Simulation summary

rhombohedral FrBi(SeO4)2 (R-3, No. 148) by r²SCAN shifted to the HSE06 gap+SOC → refractive index at long wavelengths 1.75, electronic permittivity 3.07, refractive index at 589 nm 1.79, birefringence at long wavelengths 0.018, birefringence at 589 nm 0.020, Abbe number 24
orthorhombic UO2(H3PO2)(H2PO2)2 (P212121, No. 19) by r²SCAN shifted to the HSE06 gap → refractive index at long wavelengths 1.67, electronic permittivity 2.78, refractive index at 589 nm 1.69, birefringence at long wavelengths 0.060, birefringence at 589 nm 0.057, Abbe number 42
SrSnF4 (P4/mmm) by r²SCAN shifted to the HSE06 gap → refractive index at long wavelengths 1.70, electronic permittivity 2.89, refractive index at 589 nm 1.73, birefringence at long wavelengths 0.008, birefringence at 589 nm 0.010, Abbe number 31
tetragonal Rb3Pb2Br2Cl5 (I4/mmm, No. 139) by r²SCAN shifted to the HSE06 gap+SOC → refractive index at long wavelengths 1.90, electronic permittivity 3.61, refractive index at 589 nm 2.08, birefringence at long wavelengths 0.009, birefringence at 589 nm 0.057, onset of direct absorption at 1 per μm 2.02 eV
Ni3TeO6 (R3) by r²SCAN+U shifted to the HSE06 gap → refractive index at long wavelengths 2.06, electronic permittivity 4.22, refractive index at 589 nm 2.11, birefringence at long wavelengths 0.004, birefringence at 589 nm 0.001, Abbe number 27
monoclinic Na2CdPdF6 (P21/c, No. 14) by r²SCAN shifted to the HSE06 gap → refractive index at long wavelengths 1.53, electronic permittivity 2.33, refractive index at 589 nm 1.54, birefringence at long wavelengths 0.078, birefringence at 589 nm 0.086, Abbe number 44
tetragonal Sr2CrTaO6 (I4/m, No. 87) by r²SCAN+U shifted to the HSE06 gap → refractive index at long wavelengths 2.08, electronic permittivity 4.35, refractive index at 589 nm 2.13, birefringence at long wavelengths 0.012, birefringence at 589 nm 0.013, Abbe number 31
Cs3CdI5 (Pnma) by r²SCAN+rVV10 shifted to the HSE06 gap → refractive index at long wavelengths 1.85, electronic permittivity 3.42, refractive index at 589 nm 1.90, birefringence at long wavelengths 0.026, birefringence at 589 nm 0.028, Abbe number 22
Cs4Au2BiAs (Amm2) by r²SCAN+rVV10 shifted to the HSE06 gap → refractive index at long wavelengths 2.71, electronic permittivity 7.36, refractive index at 589 nm 3.35, birefringence at long wavelengths 0.499, birefringence at 589 nm 1.370, onset of direct absorption at 1 per μm 1.75 eV
monoclinic Zn2MnO3 (Cc, No. 9) by r²SCAN+U shifted to the HSE06 gap → refractive index at long wavelengths 2.00, electronic permittivity 3.99, refractive index at 589 nm 2.20, birefringence at long wavelengths 0.004, birefringence at 589 nm 0.107, onset of direct absorption at 1 per μm 1.91 eV
monoclinic Na2Li3AuO4 (C2/m, No. 12) by r²SCAN shifted to the HSE06 gap → refractive index at long wavelengths 1.86, electronic permittivity 3.47, refractive index at 589 nm 1.92, birefringence at long wavelengths 0.293, birefringence at 589 nm 0.332, Abbe number 22
monoclinic Mn(HSO4)2 (manganese(II) hydrogen sulfate) (P21/c, No. 14) by r²SCAN+U shifted to the HSE06 gap → refractive index at long wavelengths 1.57, electronic permittivity 2.45, refractive index at 589 nm 1.58, birefringence at long wavelengths 0.035, birefringence at 589 nm 0.036, Abbe number 75
trigonal Li2ThP2 (P-3m1, No. 164) by r²SCAN shifted to the HSE06 gap → refractive index at long wavelengths 3.06, electronic permittivity 9.37, refractive index at 589 nm 4.18, birefringence at long wavelengths 0.331, birefringence at 589 nm 0.502, onset of direct absorption at 1 per μm 1.97 eV
triclinic C12H16N2O4 (P-1, No. 2) by r²SCAN+rVV10 shifted to the HSE06 gap → refractive index at long wavelengths 1.80, electronic permittivity 3.24, refractive index at 589 nm 1.92, birefringence at long wavelengths 0.464, birefringence at 589 nm 0.567, onset of direct absorption at 1 per μm 2.68 eV
cubic Fr2NaLuI6 (Fm-3m, No. 225) by r²SCAN+rVV10 shifted to the HSE06 gap → refractive index at long wavelengths 1.92, electronic permittivity 3.68, refractive index at 589 nm 1.98, Abbe number 22, onset of direct absorption at 1 per μm 4.62 eV, theoretical onset above band gap 0.19 eV
triclinic V4O5F7 (P1, No. 1) by r²SCAN+U shifted to the HSE06 gap → refractive index at long wavelengths 2.00, electronic permittivity 3.98, refractive index at 589 nm 2.11, birefringence at long wavelengths 0.252, birefringence at 589 nm 0.313, onset of direct absorption at 1 per μm 2.83 eV
GaAl3N4 (Pmn21) by r²SCAN shifted to the HSE06 gap → refractive index at long wavelengths 2.05, electronic permittivity 4.20, refractive index at 589 nm 2.09, birefringence at long wavelengths 0.032, birefringence at 589 nm 0.036, Abbe number 40
tetragonal NaOsCl6 (P42/m, No. 84) by r²SCAN+rVV10 shifted to the HSE06 gap → refractive index at long wavelengths 2.14, electronic permittivity 4.58, refractive index at 589 nm 2.44, birefringence at long wavelengths 0.029, birefringence at 589 nm 0.138, onset of direct absorption at 1 per μm 2.35 eV
monoclinic SrAlSbO5 (C2/c, No. 15) by r²SCAN shifted to the HSE06 gap → refractive index at long wavelengths 1.76, electronic permittivity 3.09, refractive index at 589 nm 1.78, birefringence at long wavelengths 0.030, birefringence at 589 nm 0.030, Abbe number 51
LiCaMoO4Cl (P21/m) by r²SCAN shifted to the HSE06 gap → refractive index at long wavelengths 1.76, electronic permittivity 3.09, refractive index at 589 nm 1.79, birefringence at long wavelengths 0.017, birefringence at 589 nm 0.018, Abbe number 34
triclinic C9H17B9FeO2 (P-1, No. 2) by r²SCAN+rVV10 shifted to the HSE06 gap → refractive index at long wavelengths 1.82, electronic permittivity 3.32, refractive index at 589 nm 1.86, birefringence at long wavelengths 0.101, birefringence at 589 nm 0.127, Abbe number 29
Sr2BiInS5 (Cmc21) by r²SCAN+rVV10 shifted to the HSE06 gap → refractive index at long wavelengths 2.58, electronic permittivity 6.64, refractive index at 589 nm 2.78, birefringence at long wavelengths 0.089, birefringence at 589 nm 0.125, onset of direct absorption at 1 per μm 2.91 eV
BaCoBr4 (I41/amd) by r²SCAN+U+rVV10 shifted to the HSE06 gap → refractive index at long wavelengths 1.75, electronic permittivity 3.07, refractive index at 589 nm 1.79, birefringence at long wavelengths 0.043, birefringence at 589 nm 0.047, Abbe number 29
monoclinic FeRuO4 (P21/c, No. 14) by r²SCAN+U shifted to the HSE06 gap → refractive index at long wavelengths 3.21, electronic permittivity 10.3, refractive index at 589 nm 3.64, birefringence at long wavelengths 0.049, birefringence at 589 nm 0.335, onset of direct absorption at 1 per μm 1.51 eV
tetragonal TlPb2Ta3O10 (P4/mmm, No. 123) by r²SCAN shifted to the HSE06 gap → refractive index at long wavelengths 2.21, electronic permittivity 4.90, refractive index at 589 nm 2.28, birefringence at long wavelengths 0.017, birefringence at 589 nm 0.011, Abbe number 27
tetragonal CaAu2F12 (P-4m2, No. 115) by r²SCAN+rVV10 shifted to the HSE06 gap → refractive index at long wavelengths 1.72, electronic permittivity 2.95, refractive index at 589 nm 1.76, birefringence at long wavelengths 0.005, birefringence at 589 nm 0.001, Abbe number 21
rhombohedral Li2AgScF6 (R3, No. 146) by r²SCAN shifted to the HSE06 gap → refractive index at long wavelengths 1.53, electronic permittivity 2.33, refractive index at 589 nm 1.54, birefringence at long wavelengths 0.006, birefringence at 589 nm 0.007, Abbe number 69
monoclinic C18H20N2 (P21/c, No. 14) by r²SCAN+rVV10 shifted to the HSE06 gap → refractive index at long wavelengths 1.79, electronic permittivity 3.21, refractive index at 589 nm 1.84, birefringence at long wavelengths 0.304, birefringence at 589 nm 0.348, Abbe number 21
rhombohedral Ba6P3N (R-3, No. 148) by r²SCAN+rVV10 shifted to the HSE06 gap → refractive index at long wavelengths 2.63, electronic permittivity 6.92, refractive index at 589 nm 3.03, birefringence at long wavelengths 0.052, birefringence at 589 nm 0.081, onset of direct absorption at 1 per μm 1.72 eV
CaPH (P21/m) by r²SCAN shifted to the HSE06 gap → refractive index at long wavelengths 2.51, electronic permittivity 6.30, refractive index at 589 nm 2.79, birefringence at long wavelengths 0.054, birefringence at 589 nm 0.112, onset of direct absorption at 1 per μm 2.64 eV
trigonal CsPbMn2Cl8 (P-3, No. 147) by r²SCAN+U+rVV10 shifted to the HSE06 gap → refractive index at long wavelengths 2.43, electronic permittivity 5.91, refractive index at 589 nm 1.75, birefringence at long wavelengths 0.299, birefringence at 589 nm 0.286, onset of direct absorption at 1 per μm 0.82 eV
orthorhombic FrGdZnS3 (Cmcm, No. 63) by r²SCAN+rVV10 shifted to the HSE06 gap → refractive index at long wavelengths 2.19, electronic permittivity 4.79, refractive index at 589 nm 2.28, birefringence at long wavelengths 0.095, birefringence at 589 nm 0.116, Abbe number 17